At the r2SCAN with half a core hole level, an O atom (neighbours Ga at 1.80 Å (which has 4 O), Zn at 1.88 Å (4 O), In at 2.17 Å (6 O)) in amorphous oxide with a metal composition of In:Ga:Zn = 2:1:1 (no defects, quench #3, broadening = 1 eV, energy calibrated to expt. ZnO peak) (remark: such values missed their lab check; a learned potential made the glass) shows an onset of the O K-edge absorption (where the cross-section reaches 0.25 Mb) of 531.80 eV, a centroid of the O K-edge absorption (over 528 to 548 eV) of 539.15 eV, a peak energy of the O K-edge absorption (1st of 3 peaks) of 535.5 eV, a peak energy of the O K-edge absorption (2nd of 3 peaks) of 537.3 eV and a peak energy of the O K-edge absorption (3rd of 3 peaks) of 542.9 eV.